r2SCAN with half a core hole gives an O atom (neighbours Zn at 2.00 Å (which has 4 O), In at 2.19 Å (6 O), In at 2.27 Å (6 O), In at 2.28 Å (6 O)) in a-InZnO (In:Zn = 2:1) (defect-free, melt-quenched sample 6, broadened by 1 eV, energy scale aligned to the experimental peak of ZnO) (remark: such values missed their lab check; a learned potential made the glass) an onset of the O K-edge absorption (where the cross-section reaches 0.25 Mb) of 531.40 eV, a centroid of the O K-edge absorption (over 528 to 548 eV) of 538.26 eV, a peak energy of the O K-edge absorption (1st of 3 peaks) of 533.8 eV, a peak energy of the O K-edge absorption (2nd of 3 peaks) of 537.1 eV and a peak energy of the O K-edge absorption (3rd of 3 peaks) of 546.9 eV. r2SCAN with half a core hole gives a hydroxyl's O at interstitial H (charge +1) in amorphous InGaZnO4 of low density (5.53 g/cm³) (remark: such values missed their lab check; a learned potential made the glass; some sites aren't minima in HSE06; some sites include a lasting rearrangement of the glass) an onset of the O K-edge absorption (where the cross-section reaches 0.25 Mb, with 1 eV broadening, calibrated to ZnO's measured peak, mean over the 5 sites where it's bonded to 2 In and 1 Zn) of 533.38 eV, an onset of the O K-edge absorption (where the cross-section reaches 0.25 Mb, with 1 eV broadening, calibrated to ZnO's measured peak, mean over the 3 sites where it's bonded to 3 In) of 533.09 eV, an onset of the O K-edge absorption (where the cross-section reaches 0.25 Mb, with 1 eV broadening, calibrated to ZnO's measured peak, mean over the 4 sites where it's bonded to 1 In and 1 Ga) of 533.34 eV, an onset of the O K-edge absorption (where the cross-section reaches 0.25 Mb, with 1 eV broadening, calibrated to ZnO's measured peak, mean over the 3 sites where it's bonded to 1 In, 1 Ga and 1 Zn) of 533.76 eV, a centroid of the O K-edge absorption (over 528 to 548 eV, with 1 eV broadening, calibrated to ZnO's measured peak, mean over 37 sites) of 540.10 eV and a centroid of the O K-edge absorption (over 528 to 548 eV, with 1 eV broadening, calibrated to ZnO's measured peak, lowest of 37 sites) of 539.67 eV. r2SCAN with a full core hole gives an O atom (neighbours Ga at 1.85 Å (which has 4 O), Zn at 2.07 Å (5 O), Zn at 2.09 Å (4 O), Zn at 2.31 Å (5 O)) in a-GaZnO (Ga:Zn = 1:2) (defect-free, melt-quenched sample 3, broadened by 1 eV, energy scale aligned to the experimental peak of ZnO) (remark: such values missed their lab check; a learned potential made the glass) an onset of the O K-edge absorption (where the cross-section reaches 0.25 Mb) of 531.94 eV, a centroid of the O K-edge absorption (over 528 to 548 eV) of 538.20 eV, a peak energy of the O K-edge absorption (1st of 2 peaks) of 533.5 eV and a peak energy of the O K-edge absorption (2nd of 2 peaks) of 541.5 eV. r2SCAN with a full core hole gives an O atom (neighbours Ga at 1.84 Å (which has 4 O), Ga at 1.88 Å (5 O), Zn at 1.97 Å (4 O)) in amorphous Ga-Zn oxide (Ga:Zn = 2:1) (defect-free, quenched sample 2, 1 eV broadening, energy scale calibrated to ZnO's measured peak) (remark: such values missed their lab check; a learned potential made the glass) an onset of the O K-edge absorption (where the cross-section reaches 0.25 Mb) of 532.43 eV, a centroid of the O K-edge absorption (over 528 to 548 eV) of 538.72 eV, a peak energy of the O K-edge absorption (1st of 2 peaks) of 534.3 eV and a peak energy of the O K-edge absorption (2nd of 2 peaks) of 544.9 eV. r2SCAN with half a core hole predicts that an O atom (neighbours In at 2.09 Å (which has 5 O), In at 2.09 Å (6 O), In at 2.11 Å (6 O)) in amorphous In-Zn oxide (In:Zn = 5:1) (defect-free, quenched sample 6, 1 eV broadening, energy scale calibrated to ZnO's measured peak) (remark: such values missed their lab check; a learned potential made the glass) has an onset of the O K-edge absorption (where the cross-section reaches 0.25 Mb) of 531.32 eV, a centroid of the O K-edge absorption (over 528 to 548 eV) of 538.54 eV, a peak energy of the O K-edge absorption (1st of 3 peaks) of 533.4 eV, a peak energy of the O K-edge absorption (2nd of 3 peaks) of 537.7 eV and a peak energy of the O K-edge absorption (3rd of 3 peaks) of 540.6 eV. r2SCAN with half a core hole predicts that an O atom (neighbours Zn at 1.85 Å (which has 3 O), Zn at 2.03 Å (4 O), Zn at 2.07 Å (4 O), In at 2.18 Å (5 O)) in amorphous In-Ga-Zn oxide (In:Ga:Zn = 1:3:6) (defect-free, quenched sample 8, 1 eV broadening, energy scale calibrated to ZnO's measured peak) (remark: such values missed their lab check; a learned potential made the glass) has an onset of the O K-edge absorption (where the cross-section reaches 0.25 Mb) of 531.65 eV, a centroid of the O K-edge absorption (over 528 to 548 eV) of 538.89 eV, a peak energy of the O K-edge absorption (1st of 4 peaks) of 533.5 eV, a peak energy of the O K-edge absorption (2nd of 4 peaks) of 537.0 eV, a peak energy of the O K-edge absorption (3rd of 4 peaks) of 538.9 eV and a peak energy of the O K-edge absorption (4th of 4 peaks) of 545.2 eV.